Calculated properties

According to transition-state theory on HSE06-D3(BJ)//r2SCAN+rVV10, the reaction C4H10O3P* + H2O → BuPO3H2 + OH* at a full inhibitor layer of butylphosphonic acid (bound by BuPO3H2 + OH* → PC4H10O3* + H2O; 4.5 per nm²) on m-ZrO<sub>2</sub>(-111) hydroxylated with 4.5 bridging OH nm⁻² (1.33 nm² slab cell, gas phase at 10 Pa) (remark: r2SCAN+rVV10 missed its lab check on layers' densities and losses; a higher saddle may lie on the way; the reference surface relaxed to a lower form) has a Arrhenius activation energy of the reaction from the adsorbed state (250 °C) of 0.72 eV, a log10 of the rate constant of the reaction from the adsorbed state in s⁻¹ (250 °C) of 5.0 and a log10 of the reaction probability per collision (250 °C) of -15.4.
At the transition-state theory on r2SCAN+rVV10 level, the reaction N-H* + Hf(NMe2)4 → N-Hf(NMe2)3* + HNMe2 (Hf(NMe2)4 = tetrakis(dimethylamido)hafnium) at a full inhibitor layer of hexafluoroacetylacetone (enol) (bound by Hhfac + NH2* → C5HO2F6* + NH3; 1.7 per nm²) on a-Si<sub>3</sub>N<sub>4</sub> surface bearing 4.3 NH<sub>2</sub> groups and 4.3 NH groups per nm² (1.16 nm² slab cell, gas phase at 10 Pa) (remark: not checked against measurements; its edge-sharing tetrahedra may be unusually reactive; one patch of a glass that a learned potential made; the slab has a lower form; with estimated vibrations) shows a Arrhenius activation energy of the reaction from the adsorbed state (250 °C) of 1.83 eV, a log10 of the prefactor of the reaction from the adsorbed state in s⁻¹ (250 °C) of 8.6, a log10 of the rate constant of the reaction from the adsorbed state in s⁻¹ (250 °C) of -9.0 and a log10 of the reaction probability per collision (250 °C) of -21.9.
According to transition-state theory on r2SCAN+rVV10, the reaction [C2H5O]* + Ru(tmm)(CO)3 → [C2H5O]Ru(tmm)(CO)2* + CO (Ru(tmm)(CO)3 = tricarbonyl(trimethylenemethane)ruthenium) at a full inhibitor layer of ethanol (bound by EtOH → C2H5O* + ½ H2; 4.2 per nm²) on bare Pt(111) (1.67 nm² cell, gas at 10 Pa) (remark: not checked against measurements; an unconfirmed saddle; the reference layer relaxed to a lower form; with estimated vibrations) has a Arrhenius activation energy of the reaction from the adsorbed state (250 °C) of 1.62 eV, a log10 of the prefactor of the reaction from the adsorbed state in s⁻¹ (250 °C) of 11.8, a log10 of the rate constant of the reaction from the adsorbed state in s⁻¹ (250 °C) of -3.9, a log10 of the reverse rate constant in s⁻¹ (250 °C) of 9.7 and a log10 of the reaction probability per collision (250 °C) of -17.5.
At the transition-state theory on r2SCAN+rVV10 level, the reaction O-H* + Hf(NMe2)4 → O-Hf(NMe2)3* + HNMe2 (Hf(NMe2)4 = tetrakis(dimethylamido)hafnium) at a full inhibitor layer of HCOOH (bound by HCOOH + OH* → CHO2* + H2O; 4.1 per nm²), less one molecule per cell, on amorphous SiO2 with 4.1 OH per nm² (1.45 nm² cell, gas at 10 Pa) (remark: not checked against measurements; from a constrained structure, not a true saddle; one patch of a glass that a learned potential made; the slab has a lower form; with estimated vibrations) shows a Arrhenius activation energy of the reaction from the adsorbed state (250 °C) of 0.05 eV, a log10 of the prefactor of the reaction from the adsorbed state in s⁻¹ (250 °C) of 13.1, a log10 of the rate constant of the reaction from the adsorbed state in s⁻¹ (250 °C) of 12.7, a log10 of the reverse rate constant in s⁻¹ (250 °C) of 2.2 and a log10 of the reaction probability per collision (250 °C) of -0.3.